crystal	space group	system	method	remark	result
Pt₅Se₉Te	P1, #1	-	r2SCAN	-	electronic density of states near the Fermi level (within about 0.4 eV) 0.250 states/eV per atom
Al4N3P	Cmc21	O substituting for N (site 1 of 2), 1 in 18	LDA	-	theoretical HOMO-LUMO gap 0.066 eV
PuBr3	Cmcm	sheet, 1 layer	HSE06+D3(BJ)	doubtful	electron affinity χ 4.50 eV
KBr3	R-3m	(11-20) surface, 10.6 Å film	PBEsol+D3(BJ)	-	theoretical electronic band gap 1.78 eV
Zr₂N₂Se(10-11)	P6₃/mmc, #194	t_film = 9.2 Å	HISS	-	electron affinity χ 4.34 eV
SrPd4Bi2	P42/mnm	-	PBEsol	-	bulk modulus 99 GPa
Au₇CuAl₂	I4/mmm, #139	-	r²SCAN+D3(BJ)	-	electronic density of states near the Fermi level (within about 0.4 eV) 0.294 states/eV per atom
CrAl	Imma	-	PBEsol	-	electronic density of states near the Fermi level (within about 0.2 eV) 0.810 states/eV per atom; mean Fermi velocity ⟨vF⟩ 2.883 10⁵ m/s
L12 VPd₃	-	Pb substituting for vanadium, Pb doping level: 12.5%	PBEsol+DMFT	not the ground state	maximum dynamically screened moment of a d shell in the paramagnetic state 2.019 Bohr magnetons; largest instantaneous d-shell magnetic moment 2.579 Bohr magnetons
Cs₂LuAgCl₆	Fm-3m, #225	neutral Cl vacancy, relative to the pure elements, supercell of 40 atoms	HSE06	doubtful: it includes the strain energy of another functional's geometry	E_form 3.75 eV
PtSi (platinum silicide)	-	slab model of the (101) surface, ~8 Å thick, outermost Pt replaced by Co	optB86b-vdW	-	work function φ 4.45 eV
BaAg₂InSn(100)	Imm2, #44	t_film = 9.4 Å	r2SCAN	-	surface energy 0.66 J/m2
Cd₅Zn₅S₈Se₂	Cm, #8	neutral Zn vacancy (site 4 of 5), relative to the pure elements, supercell of 40 atoms	PBEsol	doubtful	E_form 3.53 eV
Ti₃CrCN₃	R3m, #160	-	r2SCAN	-	formation energy per atom -1.47 eV atom⁻¹
pyrochlore In₂Ir₂O₇	-	-	r2SCAN	-	average volume per atom 11.4 Å3/atom
VOF₂ (vanadium oxydifluoride)	Imm2, #44	two-dimensional (2D) nanosheet, 1L nanosheet	PBEsol+DMFT	-	maximum dynamically screened moment of a d shell in the paramagnetic state 1.053 Bohr magnetons; largest instantaneous d-shell magnetic moment 1.560 Bohr magnetons
CsLiPbSe₂(110)	C2/m, #12	t_film = 8.6 Å	HSE06	-	theoretical lowest direct band-gap energy E_dir 2.724 eV
TiMo₃(110)	Fm-3m, #225	t_film = 6.6 Å	r²SCAN+SOC	-	work function φ 4.63 eV
RuPSe	P21/c	-	r²SCAN+D3(BJ)-ATM	-	formation energy per atom -0.57 eV atom⁻¹
K₄Cu₂AsSb	Amm2, #38	-	PBEsol	-	G_VRH 9.65 GPa; aggregate Young's modulus Y (VRH) 25.12 GPa; Poisson's ratio (Hill) 0.301; polycrystalline longitudinal elastic wave velocity vl 3.169 km/s; aggregate shear-wave velocity VS 1.690 km/s; θD from the mean sound velocity 181.9 K
VIr3	Pm-3m	Ti substituting for V, 1 in 8	PBEsol	-	electronic density of states near the Fermi level (within about 0.4 eV) 0.611 states/eV per atom
MnRu₂As(110)	Fm-3m, #225	t_film = 6.3 Å	PET-OMat-S (machine-learned potential)	-	surface energy 1.31 J/m2
TiSi₂C₃(010)	Imm2, #44	t_film = 9.6 Å	r2SCAN	-	VBM depth below vacuum 5.67 eV
MgAg₂SnTe₄	I-4, #82	Cd substituting for Ag (site 2 of 2), substituted fraction x = 1/8	PBEsol	doubtful	substitution energy E_sub -0.44 eV
PtPb₂(100)	I4/mcm, #140	t_film = 13.9 Å	AM05	-	electronic density of states near the Fermi level (within about 0.2 eV) 0.553 states/eV per atom
Sr5Mg	-	(10-10) film, about 12 Å thick ({11-20} on the underlying hexagonal axes), with Ca for the outermost Sr	HSE06	-	theoretical electronic band gap 0.00 eV
MgTiF₆ (magnesium hexafluorotitanate)	R-3, #148	Sb substituting for Ti, substituted fraction x = 1/4	r2SCAN	-	net μ_spin per cell 1 Bohr magnetons; largest single-site spin moment (m_max) 0.246 Bohr magnetons
W₂Mo₃S₂Se₈	-	Al substituting for Mo (site 3 of 3) in a sheet, substituted fraction x = 1/6	PBEsol	-	lattice parameter a 3.249 angstrom; lattice constant b 28.48 angstrom; distance between the outermost atomic planes 3.544 angstrom; avg. dopant–NN distance (6 neighbors) 2.527 angstrom; areal strain based on area per atom 1.726 %
SrScCuSeTe₂(110)	Cmcm, #63	t_film = 11.9 Å	optB86b-vdW	doubtful: it includes the strain energy of another functional's geometry	surface energy 0.67 J/m2
LaPt₂Ga	P6₃/mmc, #194	-	PBEsol	-	formation energy per atom -0.96 eV atom⁻¹
Rb₂CdF₄(001)	I4/mmm, #139	t_film = 20.7 Å	r²SCAN+rVV10	-	surface energy 0.29 J/m2
Nb₇Mo	I4/mmm, #139	Re substituting for Mo, substituted fraction x = 1/4	HSE06	-	electronic density of states near the Fermi level (within about 0.4 eV) 1.031 states/eV per atom